ordered W0.75Mo0.25S0.75Se1.25 (P3m1, no. 156), +2% biaxial strain in the (0001) plane
functional: PET-OMAD-S+D3(BJ) (machine-learned potential)
volume per atom: 18.4 Å³ per atom

ordered Sr0.5Ca0.5Se3 (P-4, no. 81)
functional: PBEsol
bulk modulus B_0: 43 GPa